Computed values

ωB97X-D3(BJ) run on gas-phase ligand exchange Ir(acac)(cod) + TiCl4 → Ir(cod)Cl + Ti(acac)Cl3, acac: acetylacetonate, cod: 1,5-cyclooctadiene finished: entropy of reaction at 298 K and 1 bar = 34.3 J/(mol K), zero-point vibrational energy contribution to the heat of reaction = -2.4 kJ/mol
ωB97X-D3(BJ) run on the gas-phase silylation Ti(CH3)Cl3 + Si2Cl6 → Ti(SiCl3)Cl3 + SiCl3CH3 finished: entropy of reaction at 298 K and 1 bar = 0.6 J/(mol K), zero-point vibrational energy contribution to the heat of reaction = 4.5 kJ/mol
ωB97X-D3(BJ) run on Al(OH)Cl2 + H2O → Al(OH)2Cl + HCl (gas-phase protonolysis) finished: entropy of reaction at 298 K and 1 bar = -6.8 J/(mol K), zero-point vibrational energy contribution to the heat of reaction = -5.9 kJ/mol
ωB97X-D3(BJ) run on SiF(OCH3)3 + CH3OH → Si(OCH3)4 + HF (gas-phase protonolysis) finished: entropy of reaction at 298 K and 1 bar = -25.9 J/(mol K), zero-point vibrational energy contribution to the heat of reaction = -5.6 kJ/mol
ωB97X-D3(BJ) run on gas-phase metathesis of Ta(CH3O)5 with SiH3N(CH3)2 to form Ta(N(CH3)2)(CH3O)4 and SiH3OCH3 finished: entropy of reaction at 298 K and 1 bar = -10.7 J/(mol K), zero-point vibrational energy contribution to the heat of reaction = 0.0 kJ/mol
ωB97X-D3(BJ) run on gas-phase addition RuO4 + SiCl(CH3)3 → RuO3(Si(CH3)3(O))Cl (remark: a species has a lower, rearranged form; a ground state's spin is unsure) finished: entropy of reaction at 298 K and 1 bar = -145.7 J/(mol K), zero-point vibrational energy contribution to the heat of reaction = 3.7 kJ/mol
ωB97X-D3(BJ) run on Hf(CH3O)4 + CH3CH2OH → Hf(CH3CH2O)(CH3O)3 + CH3OH (gas-phase protonolysis) finished: entropy of reaction at 298 K and 1 bar = 8.3 J/(mol K), zero-point vibrational energy contribution to the heat of reaction = 0.2 kJ/mol
ωB97X-D3(BJ) run on bimolecular gas-phase exchange AlH(CH3)2 + SiH(CH3)3 → AlH2(CH3) + Si(CH3)4 finished: entropy of reaction at 298 K and 1 bar = -23.7 J/(mol K), zero-point vibrational energy contribution to the heat of reaction = -1.6 kJ/mol
ωB97X-D3(BJ) run on silylation channel of the gas-phase ZrF4 + SiH2Cl2 reaction leading to Zr(SiHCl2)F3 + HF (remark: an atom bridges the metal and another atom in the product) finished: entropy of reaction at 298 K and 1 bar = 3.5 J/(mol K), zero-point vibrational energy contribution to the heat of reaction = -2.3 kJ/mol
ωB97X-D3(BJ) run on MoO(OH)3Cl + H2O → MoO(OH)4 + HCl (gas-phase protonolysis) finished: entropy of reaction at 298 K and 1 bar = -5.1 J/(mol K), zero-point vibrational energy contribution to the heat of reaction = -3.6 kJ/mol
ωB97X-D3(BJ) run on vapor-phase addition reaction between Nb((CH3)3CN)(N(CH3)2)3 and N2H4 that yields Nb((CH3)3CNH)(N(CH3)2)3(NH2NH) finished: entropy of reaction at 298 K and 1 bar = -198.4 J/(mol K), zero-point vibrational energy contribution to the heat of reaction = 8.9 kJ/mol
ωB97X-D3(BJ) run on gas-phase insertion pathway from InCl3 + GeH2 to In(GeH2Cl)Cl2 finished: entropy of reaction at 298 K and 1 bar = -141.3 J/(mol K), zero-point vibrational energy contribution to the heat of reaction = 14.6 kJ/mol
ωB97X-D3(BJ) run on gas-phase ligand exchange Pt(MeCp)(CH3)3 + Si2H6 → PtH(MeCp)(CH3)2 + CH3SiH2SiH3 finished: entropy of reaction at 298 K and 1 bar = 21.8 J/(mol K)
ωB97X-D3(BJ) run on the gas-phase protolysis Ta(OH)2I3 + H2O → Ta(OH)3I2 + HI finished: entropy of reaction at 298 K and 1 bar = 10.0 J/(mol K), zero-point vibrational energy contribution to the heat of reaction = -7.9 kJ/mol
ωB97X-D3(BJ) run on abstraction Ta(CH3)3Cl2(g) + CH3(g) → Ta(CH2)(CH3)2Cl2(g) + CH4(g) finished: entropy of reaction at 298 K and 1 bar = 7.6 J/(mol K), zero-point vibrational energy contribution to the heat of reaction = 5.2 kJ/mol
ωB97X-D3(BJ) run on gas-phase oxidative addition Cu(hfac) + N2H4 → Cu(hfac)(NH2)2, hfac: hexafluoroacetylacetonate finished: entropy of reaction at 298 K and 1 bar = -170.4 J/(mol K), zero-point vibrational energy contribution to the heat of reaction = 0.0 kJ/mol
ωB97X-D3(BJ) run on gas-phase addition Mo((CH3)3CN)2Cl2 + BH3 → MoH(BH2NC(CH3)3)((CH3)3CN)Cl2 (remark: a species has a lower, rearranged form) finished: entropy of reaction at 298 K and 1 bar = -157.0 J/(mol K), zero-point vibrational energy contribution to the heat of reaction = 14.2 kJ/mol
ωB97X-D3(BJ) run on protonolysis channel of the gas-phase ScBr3 + (CH3)2NNH2 reaction leading to Sc(CH3N(CH3)NH)Br2 + HBr finished: entropy of reaction at 298 K and 1 bar = -21.8 J/(mol K), zero-point vibrational energy contribution to the heat of reaction = -14.7 kJ/mol
ωB97X-D3(BJ) run on WBr2F3 + HF → WBrF4 + HBr (gas-phase protonolysis) finished: entropy of reaction at 298 K and 1 bar = 1.1 J/(mol K), zero-point vibrational energy contribution to the heat of reaction = -5.1 kJ/mol
ωB97X-D3(BJ) run on the gas-phase insertion ScBr3 + GeH2 → Sc(GeH2Br)Br2 (remark: the bond is only partly broken in the product) finished: entropy of reaction at 298 K and 1 bar = -150.1 J/(mol K), zero-point vibrational energy contribution to the heat of reaction = 12.6 kJ/mol
ωB97X-D3(BJ) run on gas-phase oxidative addition Mo(EtCp)2 + CH3OH → MoH(CH3O)(EtCp)2 finished: entropy of reaction at 298 K and 1 bar = -214.3 J/(mol K), zero-point vibrational energy contribution to the heat of reaction = 7.2 kJ/mol
ωB97X-D3(BJ) run on WO(OH)F3 + H2O → WO(OH)2F2 + HF (gas-phase protonolysis) finished: entropy of reaction at 298 K and 1 bar = -12.1 J/(mol K), zero-point vibrational energy contribution to the heat of reaction = -1.1 kJ/mol
ωB97X-D3(BJ) run on the gas-phase abstraction SiH(N(CH3)2)3 + NH2 → Si(N(CH3)2)3 + NH3 finished: entropy of reaction at 298 K and 1 bar = 18.1 J/(mol K), zero-point vibrational energy contribution to the heat of reaction = 14.5 kJ/mol
ωB97X-D3(BJ) run on gas-phase abstraction from the zirconium complex Zr(N(CH3)2)4 by OH, yielding Zr(CH3NCH2)(N(CH3)2)3 and H2O finished: entropy of reaction at 298 K and 1 bar = 6.8 J/(mol K), zero-point vibrational energy contribution to the heat of reaction = 0.6 kJ/mol